reaction AlH(Cp)* → Al(Cp)* + H* on Al/Cu-terminated η2-CuAl(001) (axes b < c < a) by harmonic transition-state theory on r²SCAN+rVV10//rev-vdW-DF2 (remark: the same calculation in rev-vdW-DF2 missed its lab check on barriers) → log₁₀ of the forward rate constant k_f (s⁻¹) at 200 °C 8.2, log₁₀ of the forward rate constant k_f (s⁻¹) at 300 °C 9.2, log₁₀ of the forward rate constant k_f (s⁻¹) at 400 °C 9.7, lg(k_rev/s⁻¹) at 300 °C, site-normalised, unit coverages 13.0
elementary step CpZrCl3* + Al(CH3)2* → CpZrCl2* + Al(CH3)2Cl* on ZrAl3(110) (D0_23, Al-terminated) by harmonic transition-state theory on optB88-vdW//rev-vdW-DF2 (remark: the same calculation in rev-vdW-DF2 missed its lab check on barriers; the barrier may be too low, as DFT didn't follow the whole path) → log10(k_f/s⁻¹) at 200 °C, per site at unit coverages 10.6, log10(k_f/s⁻¹) at 300 °C, per site at unit coverages 10.8, log10(k_f/s⁻¹) at 400 °C, per site at unit coverages 11.0, lg(k_rev/s⁻¹) at 300 °C, site-normalised, unit coverages 6.5
adsorbed Ru(acac)2(CO)2 → adsorbed Ru(CH3C(O)CHC(CH2)O)(acac)(CO)2 + adsorbed H on Ru(0001) pre-covered by CH3 at 5.0 nm⁻², 1.59 nm² cell, acac: acetylacetonate by harmonic transition-state theory on RPBE//rev-vdW-DF2 (remark: may be too fast, as any rise to the separated fragments isn't counted; the reactant is unbound in this method, so this means little) → log₁₀ of the forward rate constant k_f (s⁻¹) at 200 °C 10.7, log₁₀ of the forward rate constant k_f (s⁻¹) at 300 °C 11.1, log₁₀ of the forward rate constant k_f (s⁻¹) at 400 °C 11.3
reaction Rh(hfac)(CO)2* → Rh(CF3C(O)CC(CF3)O)(CO)2* + H* on Rh(100), hfac: hexafluoroacetylacetonate by harmonic transition-state theory on optB88-vdW//rev-vdW-DF2 (remark: the same calculation in rev-vdW-DF2 missed its lab check on barriers) → log₁₀ of the forward rate constant k_f (s⁻¹) at 200 °C 1.7, log₁₀ of the forward rate constant k_f (s⁻¹) at 300 °C 3.7, log₁₀ of the forward rate constant k_f (s⁻¹) at 400 °C 5.2, lg(k_rev/s⁻¹) at 300 °C, site-normalised, unit coverages 5.0, log10 of the probability of reaction per surface impingement from the gas at 300 °C 0.0
the reaction Ru(C6H6)(chd)* → Ru(cyclo[CCHCHCHCHCH])(chd)* + H* on Al-terminated RuAl(100) precovered with 14.9 Al per nm², 1.61 nm² cell, chd: 1,3-cyclohexadiene by harmonic transition-state theory on rev-vdW-DF2 (remark: this method missed its lab check on clean surfaces' barriers; the layer is metastable; may be too fast, as any rise to the separated fragments isn't counted) → log₁₀ of the forward rate constant k_f (s⁻¹) at 200 °C 2.4, log₁₀ of the forward rate constant k_f (s⁻¹) at 300 °C 4.1, log₁₀ of the forward rate constant k_f (s⁻¹) at 400 °C 5.3, log10 of the probability of reaction per surface impingement from the gas at 300 °C -6.2
the reaction CH3N(C)CHCH(O)N(CH2)CH3* → CH3N(C)CHCH(O)N(CH)CH3* + H* on Co(0001) by harmonic transition-state theory on optB88-vdW//rev-vdW-DF2 (remark: the same calculation in rev-vdW-DF2 missed its lab check on barriers) → log₁₀ of the forward rate constant k_f (s⁻¹) at 200 °C 6.7, log₁₀ of the forward rate constant k_f (s⁻¹) at 300 °C 7.9, log₁₀ of the forward rate constant k_f (s⁻¹) at 400 °C 8.8, lg(k_rev/s⁻¹) at 300 °C, site-normalised, unit coverages 6.1
reaction cyclo[CH2CH2CHCHCH]* → CpH* + H* on Mo/Si-terminated tetragonal MoSi2(110) by harmonic transition-state theory on r²SCAN+rVV10//rev-vdW-DF2 (remark: the same calculation in rev-vdW-DF2 missed its lab check on barriers) → log₁₀ of the forward rate constant k_f (s⁻¹) at 200 °C 8.5, log₁₀ of the forward rate constant k_f (s⁻¹) at 300 °C 9.3, log₁₀ of the forward rate constant k_f (s⁻¹) at 400 °C 9.8, lg(k_rev/s⁻¹) at 300 °C, site-normalised, unit coverages 8.1
the reaction CoH(PF3)4* → CoH(PF3)3* + PF3* on Si-terminated CoSi2(111) precovered with 4.0 CH3 per nm², 1.49 nm² cell by harmonic transition-state theory on r²SCAN+rVV10//rev-vdW-DF2 (remark: the same calculation in rev-vdW-DF2 missed its lab check on clean surfaces' barriers; the barrier may be too high, as the path starts above the reactants' lowest state; the layer rearranges into a higher form than its reference, and a lower one may exist; may be too fast, as any rise to the separated fragments isn't counted) → log₁₀ of the forward rate constant k_f (s⁻¹) at 200 °C -8.8, log₁₀ of the forward rate constant k_f (s⁻¹) at 300 °C -4.9, log₁₀ of the forward rate constant k_f (s⁻¹) at 400 °C -2.1, log10 of the reactive sticking probability at 300 °C, assuming no blocking by the layer -19.1
the reaction Mo(acac)2* → Mo(acac)* + acac* on Mo(111), acac: acetylacetonate by harmonic transition-state theory on optB88-vdW//rev-vdW-DF2 (remark: the same calculation in rev-vdW-DF2 missed its lab check on barriers; an earlier saddle may be higher) → log₁₀ of the forward rate constant k_f (s⁻¹) at 200 °C 10.8, log₁₀ of the forward rate constant k_f (s⁻¹) at 300 °C 11.2, log₁₀ of the forward rate constant k_f (s⁻¹) at 400 °C 11.4, lg(k_rev/s⁻¹) at 300 °C, site-normalised, unit coverages 9.6
the reaction Ir(acac)(CO)2* → Ir(acac)(CO)* + CO* on Ir(111) precovered with 3.7 NH per nm², 1.61 nm² cell, acac: acetylacetonate by harmonic transition-state theory on RPBE//rev-vdW-DF2 (remark: the layer has a lower arrangement that the search missed; the search may have missed a lower arrangement of the layer; may be too fast, as any rise to the separated fragments isn't counted) → log₁₀ of the forward rate constant k_f (s⁻¹) at 200 °C 7.9, log₁₀ of the forward rate constant k_f (s⁻¹) at 300 °C 8.8, log₁₀ of the forward rate constant k_f (s⁻¹) at 400 °C 9.5, log10 of the reactive sticking probability at 300 °C, assuming no blocking by the layer -7.0
reaction Cu(dmap)2* → Cu(dmap)* + dmap* on Al-terminated θ-CuAl2(001) precovered with 16.4 H per nm², 1.83 nm² cell, dmap: 1-dimethylamino-2-propoxide by harmonic transition-state theory on RPBE//rev-vdW-DF2 (remark: the surface itself rearranges; a bond is so stretched that an adsorbate may be little more than its pieces; the layer rearranges into a higher form than its reference, and a lower one may exist; an adsorbed state may be short-lived; it may split as it lands; may include a further rebuilding of the surface; may be too fast, as any rise to the separated fragments isn't counted) → log₁₀ of the forward rate constant k_f (s⁻¹) at 200 °C 13.0, log₁₀ of the forward rate constant k_f (s⁻¹) at 300 °C 13.1, log₁₀ of the forward rate constant k_f (s⁻¹) at 400 °C 13.1
dissociation of adsorbed Al(CH3)2F into Al(CH3)2* and F* on Al-terminated NiAl(100) by harmonic transition-state theory on rev-vdW-DF2 (remark: this method missed its lab check on barriers) → log₁₀ of the forward rate constant k_f (s⁻¹) at 200 °C 8.8, log₁₀ of the forward rate constant k_f (s⁻¹) at 300 °C 9.7, log₁₀ of the forward rate constant k_f (s⁻¹) at 400 °C 10.3, lg(k_rev/s⁻¹) at 300 °C, site-normalised, unit coverages 7.8, log10 of the probability of reaction per surface impingement from the gas at 300 °C 0.0
the reaction SiCl2CH3* → SiClCH3* + Cl* on Si/Ti-terminated C54-TiSi2(131) (axes a < b < c) by harmonic transition-state theory on r²SCAN+rVV10//rev-vdW-DF2 (remark: the same calculation in rev-vdW-DF2 missed its lab check on barriers) → log₁₀ of the forward rate constant k_f (s⁻¹) at 200 °C 12.0, log₁₀ of the forward rate constant k_f (s⁻¹) at 300 °C 12.2, log₁₀ of the forward rate constant k_f (s⁻¹) at 400 °C 12.3, lg(k_rev/s⁻¹) at 300 °C, site-normalised, unit coverages 7.6
SiH3N(CH3)2* dissociation into N(CH3)2* + SiH3* on the silicon-terminated (210) surface of HfSi (b < c < a setting) by harmonic transition-state theory on optB88-vdW//rev-vdW-DF2 (remark: the same calculation in rev-vdW-DF2 missed its lab check on barriers) → log₁₀ of the forward rate constant k_f (s⁻¹) at 200 °C 6.7, log₁₀ of the forward rate constant k_f (s⁻¹) at 300 °C 7.8, log₁₀ of the forward rate constant k_f (s⁻¹) at 400 °C 8.5, lg(k_rev/s⁻¹) at 300 °C, site-normalised, unit coverages 7.2, log10 of the probability of reaction per surface impingement from the gas at 300 °C 0.0
SiH2Cl2* dissociation to SiH2Cl* + Cl* on the (10-12) face of Si-terminated NbSi2 carrying 7.8 CH3 per nm², slab cell with a surface area of 1.53 nm² by harmonic transition-state theory on r²SCAN+rVV10//rev-vdW-DF2 (remark: the same calculation in rev-vdW-DF2 missed its lab check on clean surfaces' barriers; the surface itself rearranges; it may split as it lands; the layer rearranges into a higher form than its reference, and a lower one may exist; may include a further rebuilding of the surface) → log₁₀ of the forward rate constant k_f (s⁻¹) at 200 °C 0.7, log₁₀ of the forward rate constant k_f (s⁻¹) at 300 °C 2.4, log₁₀ of the forward rate constant k_f (s⁻¹) at 400 °C 3.6
reaction ScCp3* → Sc(cyclo[CCHCHCHCH])Cp2* + H* on Al/Sc-terminated Al3Sc(111) precovered with 6.9 H per nm², slab cell with a surface area of 2.03 nm² by harmonic transition-state theory on rev-vdW-DF2 (remark: this method missed its lab check on clean surfaces' barriers; the surface itself rearranges; the search may have missed a lower arrangement of the layer; only an estimate, as no saddle converged; may be too fast, as any rise to the separated fragments isn't counted) → log₁₀ of the forward rate constant k_f (s⁻¹) at 200 °C 7.6, log₁₀ of the forward rate constant k_f (s⁻¹) at 300 °C 8.5, log₁₀ of the forward rate constant k_f (s⁻¹) at 400 °C 9.1
SiH3N(CH3)2* → N(CH3)2* + SiH3* on TaSi2(10-12) with Si termination and a CH3O precoverage of 7.9 per nm², slab cell with a surface area of 1.53 nm² by harmonic transition-state theory on optB88-vdW//rev-vdW-DF2 (remark: the same calculation in rev-vdW-DF2 missed its lab check on clean surfaces' barriers; the surface itself rearranges; the layer rearranges into a lower form than its reference; an adsorbed state may be short-lived; it may split as it lands; the layer has a lower arrangement that the search missed; counts from the reactant's rearranged layer; the top may be too high, as its layer is in a higher form than the reactant's; the search may have missed a lower arrangement of the layer; may include a further rebuilding of the surface; only an estimate, as no saddle converged; may be too fast, as any rise to the separated fragments isn't counted) → log₁₀ of the forward rate constant k_f (s⁻¹) at 200 °C -7.6, log₁₀ of the forward rate constant k_f (s⁻¹) at 300 °C -4.7, log₁₀ of the forward rate constant k_f (s⁻¹) at 400 °C -2.6
reaction NiCl2* → NiCl* + Cl* on Ni-terminated δ-Ni2Si(100) (axes b < a < c) precovered with 7.6 CH3 per nm², slab cell with a surface area of 1.05 nm² by harmonic transition-state theory on rev-vdW-DF2 (remark: this method missed its lab check on clean surfaces' barriers; the saddle has no imaginary mode on a rigid slab; the layer rearranges into a higher form than its reference, and a lower one may exist; the search may have missed a lower arrangement of the layer) → log₁₀ of the forward rate constant k_f (s⁻¹) at 200 °C 9.2, log₁₀ of the forward rate constant k_f (s⁻¹) at 300 °C 9.8, log₁₀ of the forward rate constant k_f (s⁻¹) at 400 °C 10.2, log10 of the reactive sticking probability at 300 °C, assuming no blocking by the layer 0.0
transfer of one iodine atom from SiH2I2* to the surface, leaving SiH2I*, on CoSi(100) (Co/Si-terminated, 3.4 preadsorbed CO/nm²), slab cell with a surface area of 1.17 nm² by harmonic transition-state theory on optB88-vdW//rev-vdW-DF2 (remark: the same calculation in rev-vdW-DF2 missed its lab check on clean surfaces' barriers; an adsorbed state may be short-lived) → log₁₀ of the forward rate constant k_f (s⁻¹) at 200 °C 8.1, log₁₀ of the forward rate constant k_f (s⁻¹) at 300 °C 8.9, log₁₀ of the forward rate constant k_f (s⁻¹) at 400 °C 9.4
dissociation of adsorbed Al(CH3) into adsorbed Al and adsorbed CH3 on Al-terminated Ni2Al3(10-11) by harmonic transition-state theory on optB88-vdW//rev-vdW-DF2 (remark: the same calculation in rev-vdW-DF2 missed its lab check on barriers; the barrier may be too low, as DFT didn't follow the whole path) → log₁₀ of the forward rate constant k_f (s⁻¹) at 200 °C 4.2, log₁₀ of the forward rate constant k_f (s⁻¹) at 300 °C 5.5, log₁₀ of the forward rate constant k_f (s⁻¹) at 400 °C 6.5, lg(k_rev/s⁻¹) at 300 °C, site-normalised, unit coverages 4.0
dissociation of SiH3N(C(CH3)(NCH(CH3)2))(CH(CH3)2)* into iPr-amd* and SiH3* on Si-terminated NiSi2(111), iPr-amd: N,N'-diisopropylacetamidinate by harmonic transition-state theory on rev-vdW-DF2 (remark: this method missed its lab check on barriers; a lower, chelated state may have been missed) → log₁₀ of the forward rate constant k_f (s⁻¹) at 200 °C 7.5, log₁₀ of the forward rate constant k_f (s⁻¹) at 300 °C 8.1, log₁₀ of the forward rate constant k_f (s⁻¹) at 400 °C 8.5
Ti(C6H6)2(NH3)(a) → Ti(C6H6)(NH3)(a) + C6H6(a), TiN(100), N/Ti termination by harmonic transition-state theory on r²SCAN+rVV10//rev-vdW-DF2 (remark: the same calculation in rev-vdW-DF2 missed its lab check on barriers; the path may rise further; only an estimate, as no saddle converged) → log₁₀ of the forward rate constant k_f (s⁻¹) at 200 °C 4.7, log₁₀ of the forward rate constant k_f (s⁻¹) at 300 °C 6.0, log₁₀ of the forward rate constant k_f (s⁻¹) at 400 °C 7.0, lg(k_rev/s⁻¹) at 300 °C, site-normalised, unit coverages -1.8
reaction Ni(cyclo[CCHCHCHCH])(Cp)* → Ni(Cp)* + cyclo[CCHCHCHCH]* on Ni(111) by harmonic transition-state theory on optB88-vdW//rev-vdW-DF2 (remark: the same calculation in rev-vdW-DF2 missed its lab check on barriers; an adsorbate's ring lies on the surface, and has nearly left its metal; no saddle, and the path may rise further) → log₁₀ of the forward rate constant k_f (s⁻¹) at 200 °C 4.1, log₁₀ of the forward rate constant k_f (s⁻¹) at 300 °C 5.6, log₁₀ of the forward rate constant k_f (s⁻¹) at 400 °C 6.6
the reaction TiCl4* + SiCl3* → TiCl3* + SiCl4* on Si/Ti-terminated Ti5Si3(0001) by harmonic transition-state theory on RPBE//rev-vdW-DF2 (remark: the program warned about an electronic state; a much lower path may exist; only an estimate, as no saddle converged; further bonds break past the saddle) → log10(k_f/s⁻¹) at 200 °C, per site at unit coverages -8.2, log10(k_f/s⁻¹) at 300 °C, per site at unit coverages -4.4, log10(k_f/s⁻¹) at 400 °C, per site at unit coverages -1.7, lg(k_rev/s⁻¹) at 300 °C, site-normalised, unit coverages -3.0
the reaction CH2CH* → CH2* + CH* on Sc/Si-terminated ScSi(010) (axes c < a < b) by harmonic transition-state theory on RPBE//rev-vdW-DF2 → log₁₀ of the forward rate constant k_f (s⁻¹) at 200 °C -6.9, log₁₀ of the forward rate constant k_f (s⁻¹) at 300 °C -3.5, log₁₀ of the forward rate constant k_f (s⁻¹) at 400 °C -1.0, lg(k_rev/s⁻¹) at 300 °C, site-normalised, unit coverages 1.8
reaction Ta((CH3)3CN)(N(CH3)2)3(NH2)* → Ta((CH3)3CN)(N(CH3)2)3* + NH2* on N-terminated ε-TaN(10-11) by harmonic transition-state theory on rev-vdW-DF2 (remark: this method missed its lab check on barriers) → log₁₀ of the forward rate constant k_f (s⁻¹) at 200 °C 9.2, log₁₀ of the forward rate constant k_f (s⁻¹) at 300 °C 9.6, log₁₀ of the forward rate constant k_f (s⁻¹) at 400 °C 9.9, lg(k_rev/s⁻¹) at 300 °C, site-normalised, unit coverages 0.5
surface reaction SiH3Cl* → SiH3* + Cl* over NiSi(111) (Ni/Si termination) at an iPr-amd coverage of 1.3 per nm², 1.54 nm² cell, iPr-amd: N,N'-diisopropylacetamidinate by harmonic transition-state theory on optB88-vdW//rev-vdW-DF2 (remark: the same calculation in rev-vdW-DF2 missed its lab check on clean surfaces' barriers; an adsorbed state may be short-lived; only an estimate, as no saddle converged) → log₁₀ of the forward rate constant k_f (s⁻¹) at 200 °C 7.8, log₁₀ of the forward rate constant k_f (s⁻¹) at 300 °C 8.4, log₁₀ of the forward rate constant k_f (s⁻¹) at 400 °C 8.9